Calculations on interstitial O (O_i) in rhombohedral Sb2Te3 with r2SCAN+rVV10 yield a nearest-neighbor O-Te distance (charge state 0) of 1.96 Å and a nearest-neighbor O-Sb distance (charge state -2) of 2.14 Å.